crystal & space group & case & method & remark & result \\
\hline
Cu₂HgSiSeS₂Te & Cm & [100] axis strained uniaxially by -1% & r²SCAN & - & E_strain 0.650 meV per atom; uniaxial normal stress (compression negative) -0.935 GPa \\
CsH₂N & Cm & ε_biax = +2% in the (100) plane, all other strains zero & vdW-DF2 & - & E_strain 0.935 meV per atom; mean biaxial stress (tension positive) 0.593 GPa \\
ordered Si₀.₅Ge₀.₂₅Sn₀.₂₅ & Fmm2 & [001] axis strained uniaxially by +1.5% & r²SCAN & - & E_strain 1.592 meV per atom; uniaxial normal stress (compression negative) 1.389 GPa \\
InSe (indium monoselenide) & C2/m & biaxially strained by -1.5% in the (100) plane & rVV10 & doubtful: it relaxed to a cell whose proportions differ from the given one's by over 8% & E_strain 2.089 meV per atom; mean biaxial stress (tension positive) -0.822 GPa \\
ordered K₁.₅Na₀.₅Mo₀.₅W₀.₅O₄ & P3m1 & [112̄0] axis strained uniaxially by +0.5% & PBEsol & - & E_strain 0.060 meV per atom; uniaxial normal stress (compression negative) 0.215 GPa \\
ordered AlP₀.₇₅As₀.₂₅ & P4̄m2 & biaxially strained by +1% in the (001) plane & rSCAN & - & E_strain 1.720 meV per atom; mean biaxial stress (tension positive) 1.311 GPa \\
YSc₂InN₄ & Pmmm & ε_biax = +2.25% in the (010) plane, all other strains zero & TM & - & E_strain 15.82 meV per atom; mean biaxial stress (tension positive) 8.929 GPa \\
ordered Cd₀.₄Zn₀.₆S₀.₄Te₀.₆ & R3m & ε_biax = +2.4% in the (0001) plane, all other strains zero & PBEsol & - & E_strain 10.77 meV per atom; mean biaxial stress (tension positive) 2.566 GPa \\
ordered In₀.₅Ga₀.₅Se₀.₇₅Te₀.₂₅ & Cm & biaxially strained by +1% in the (100) plane & r²SCAN+D3(BJ) & - & E_strain 1.697 meV per atom; mean biaxial stress (tension positive) 0.932 GPa \\
ferroelectric LiNbO3 & R3c & +1.2% shear strain between [0001] and [1-100] & PBEsol & - & E_strain 0.275 meV per atom; τ 0.697 GPa \\
Si4C3Ge & P-43m & +1.5% biaxial strain in the (001) plane & MS-PBEl & - & E_strain 5.112 meV per atom; mean biaxial stress (tension positive) 4.381 GPa \\
InSbS₄ & P2/m & [010] axis strained uniaxially by -1.5% & MACE-MPA-0+D3(BJ) (machine-learned potential) & doubtful: it relaxed to a cell whose proportions differ from the given one's by over 8% & E_strain 1.531 meV per atom; uniaxial normal stress (compression negative) -1.515 GPa \\
Ir₃Ga₂Al & P4/mmm & biaxially strained by +1.5% in the (001) plane & TM & - & E_strain 7.551 meV per atom; mean biaxial stress (tension positive) 5.405 GPa \\
AgCu₂I₄ & P4̄2m & biaxially strained by -2.4% in the (001) plane & GFN1-xTB (tight binding) & - & E_strain 3.394 meV per atom; mean biaxial stress (tension positive) -0.726 GPa \\
scheelite-type calcium molybdate & - & [001] axis strained uniaxially by +2% & r²SCAN & - & E_strain 1.680 meV per atom; uniaxial normal stress (compression negative) 2.041 GPa \\
alpha-titanium & - & applied [0001]–[112̄0] shear of +3.6% & PET-OMAD-S (machine-learned potential) & - & E_strain 2.313 meV per atom; τ 1.171 GPa \\
zinc-blende gallium nitride & F4̄3m & applied [110]–[001] shear of +1.5% & Tersoff (force field) & - & E_strain 1.026 meV per atom; τ 1.928 GPa \\
LuTaS₄ & C2/c & [001] axis strained uniaxially by +0.5% & PBEsol & - & E_strain 0.205 meV per atom; uniaxial normal stress (compression negative) 0.650 GPa \\
WN₂ (tungsten dinitride) & P6̄m2 & biaxially strained by -2.4% in the (101̄0) plane & WC & - & E_strain 31.76 meV per atom; mean biaxial stress (tension positive) -22.86 GPa \\
BiNbO4 & Cmc21 & +2.25% uniaxial strain along [010] & r²SCAN & - & E_strain 2.331 meV per atom; uniaxial normal stress (compression negative) 2.325 GPa \\
Zn₆TiO₈ & Fm3̄m & uniaxial strain ∥ [111]: +1.5%, transverse dimensions constant & PBEsol & - & E_strain 1.765 meV per atom; uniaxial normal stress (compression negative) 3.612 GPa \\
zinc-blende indium antimonide & - & [110] axis strained uniaxially by +1.2% & SCAN & - & E_strain 0.759 meV per atom; uniaxial normal stress (compression negative) 0.746 GPa \\
La3CuSnSe7 & P63 & -4.5% uniaxial strain along [11-20], other dimensions held & r²SCAN+rVV10 & - & E_strain 17.36 meV per atom; uniaxial normal stress (compression negative) -4.832 GPa \\
ordered Mg₀.₂₅Zn₀.₇₅S₀.₅Se₀.₅ & R3m & [0001] axis strained uniaxially by +1% & r²SCAN+D3(BJ) & - & E_strain 0.722 meV per atom; uniaxial normal stress (compression negative) 1.076 GPa \\